Simulation summary

formula & space group & system & functional & remark & result \\
\hline
Ga₄AlSb₅ & No. 8 & ε_biax = -1.6% in the (112̄0) plane & PET-MAD-S 1.6 (machine-learned potential) & - & energy difference ΔE with respect to the unstrained lattice 4.929 meV per atom; average in-plane stress (σxx + σyy)/2 (tensile > 0) -1.732 GPa \\
Ge₅STe₄ & No. 166 & - & AM05 & doubtful: the gap is so narrow that the bands may be crossed or inverted & calculated band-gap energy 0.1 eV \\
Pb₂Bi₂S₅ & No. 164 & 29% unlike-species pairs, P3̄m1 ordering & rev-vdW-DF2 & - & volume per atom 26 Å3/atom \\
HgBe4S5 & I-4 & - & PBEsol & - & strong optical absorption onset E_onset at 10 μm⁻¹ 3.420 eV; spectral reflectance at 589 nm 22.04 %; RI at 589 nm 2.770; extinction coefficient k at 589 nm 0.000; RI at 193 nm 3.087; extinction coefficient k at 193 nm 2.145 \\